First-principles data

Lu3InS6 [R3] by SCAN+rVV10 => computed Eg^dir 2.503 eV
rhombohedral Ga₄AsBi₃ [R3m, rhombohedral] by DFT (PBEsol) => computed VBM–CBM gap 0.00 eV